DFT results

Task: estimate the r2SCAN result for RuNiSi4(1 0 1) (P4/mmm) (6.4 Å thick layer) (remark: doubtful: it includes the strain energy of another functional's geometry).
Answer: γ_surf 1.2 J/m^2

Q: What does r2SCAN give for a neutral O vacancy (next to 2 Sb) in Ba2AlSbO6 (P4/mmm) (30-atom cell)?
A: The computed max. energy gap near E_F is 0.472 eV and the computed HOMO-LUMO gap is 0.472 eV.